Computed values

When a lead dopant on an indium site (site 4 of 4) in GaIn<sub>2</sub>N<sub>3</sub> (P3m1) (1 in 12) is calculated with PBEsol (remark: doubtful), the substitution energy is 1.94 eV. When a lead dopant on a gallium site in AlGaAsSb (Pmm2) (1 in 8) is calculated with PBEsol (remark: doubtful), the substitution energy is 1.09 eV. When a bismuth dopant on a tellurium site (site 3 of 3) in Te<sub>5</sub>Se (P2) (1 in 20) is calculated with PBE (remark: doubtful), the substitution energy is -0.04 eV. When La substituting for Sc in ScBiO3 (R3c) (1 in 6) is calculated with PBEsol (remark: doubtful: two programs disagree under PBEsol), the substitution energy is 1.20 eV. We ran r2SCAN+rVV10 on a bismuth dopant on a manganese site in MnS (I-4m2) (1 in 16) (remark: doubtful: it includes the strain energy of another functional's geometry) and found that its substitution energy is 3.40 eV. We ran MACE-MPA-0+D3(BJ) (machine-learned potential) on a tellurium dopant on a selenium site (site 5 of 6) in Sb<sub>4</sub>S<sub>3</sub>Se<sub>3</sub> (Pm) (1 in 12) and found that its substitution energy is 0.46 eV. When a sodium dopant on a calcium site (next to 1 Ca, 12 Mg and 3 Sr) in Mg<sub>8</sub>Ca<sub>3</sub>Sr (P3m1) (1 in 9) is calculated with LAK (remark: doubtful: it includes the strain energy of another functional's geometry), the substitution energy is 0.59 eV. When an iodine dopant on a sulfur site in BiCuSCl<sub>2</sub> (Cmcm) (1 in 6) is calculated with PBE+D3(BJ), the substitution energy is 1.05 eV. We ran PBEsol on a titanium dopant on an indium site in RuIn (Pm-3m) (1 in 16) and found that its substitution energy is -1.90 eV. When a vanadium dopant on a titanium site in TiHfH<sub>4</sub> (R-3m) (1 in 4) is calculated with PBEsol (remark: doubtful: it includes the strain energy of another functional's geometry), the substitution energy is 1.17 eV. When a tin dopant on an aluminum site (next to 6 Al and 8 Ru) in Al<sub>5</sub>Cu<sub>3</sub>Ru<sub>2</sub> (P4/mmm) (1 in 20) is calculated with LDA (remark: doubtful: it includes the strain energy of another functional's geometry), the substitution energy is 1.26 eV. When In substituting for Sn in ZnSnO3 (R32) (1 in 8) is calculated with PBEsol, the substitution energy is 1.99 eV. When a vanadium dopant on a niobium site (site 1 of 2) in Nb<sub>3</sub>Sb (P4<sub>2</sub>/mmc) (under -2.4% of biaxial strain in the (001) plane, 1 in 24) is calculated with r2SCAN (remark: doubtful: it includes the strain energy of another functional's geometry), the substitution energy is 0.03 eV. When a gallium dopant on a mercury site (site 3 of 6) in Hg<sub>2</sub>SSe (P3m1) (1 in 18) is calculated with PBEsol, the substitution energy is -0.70 eV. When a silicon dopant on a gallium site (site 1 of 4) in Ga<sub>4</sub>Te<sub>2</sub>SeS (P3m1) (1 in 16) is calculated with r2SCAN (remark: doubtful: it includes the strain energy of another functional's geometry), the substitution energy is 1.64 eV. We ran MACE-MPA-0 (machine-learned potential) on a bismuth dopant on a selenium site (Bi_{Se}) in In4S2SeTe (P3m1, no. 156) (1 in every 4 substituted) (remark: doubtful: it includes the strain energy of another functional's geometry) and found that its substitution energy is 1.60 eV. When a gold dopant on a copper site in Cu<sub>2</sub>LaGe<sub>2</sub> (I4/mmm) (1 in 10) is calculated with PBE, the substitution energy is -0.09 eV. We ran MACE-MPA-0 (machine-learned potential) on a copper dopant on a cobalt site in CoFe<sub>7</sub> (Im-3m) (1 in 4) and found that its substitution energy is 0.71 eV. When an antimony dopant on a tellurium site in CdTe (Imm2) (under +1% of biaxial strain in the (110) plane, 1 in 16) is calculated with PBE, the substitution energy is 1.51 eV. When a chlorine dopant on a sulfur site in Pb<sub>3</sub>S<sub>2</sub>Se (I4/mmm) (1 in 10) is calculated with rev-vdW-DF2, the substitution energy is -0.30 eV. When Sb substituting for Ti in MgB2TiO6 (R-3) (1 in 4) is calculated with MACE-MPA-0 (machine-learned potential), the substitution energy is 5.20 eV. We ran r2SCAN+rVV10 on Ni substituting for Fe in Co2FeSi (Fm-3m) (1 in 8) (remark: doubtful: it includes the strain energy of another functional's geometry) and found that its substitution energy is 0.64 eV. We ran PET-OMAD-S (machine-learned potential) on a gallium dopant on a tin site (site 2 of 2) in Sn<sub>2</sub>CdZnO<sub>6</sub> (R3) (1 in 8) and found that its substitution energy is 0.57 eV. When a cadmium dopant on a gallium site (site 1 of 2) in Ga<sub>2</sub>InP<sub>3</sub> (P3m1) (1 in 8) is calculated with r2SCAN+D3(BJ) (remark: doubtful: it includes the strain energy of another functional's geometry), the substitution energy is 1.53 eV.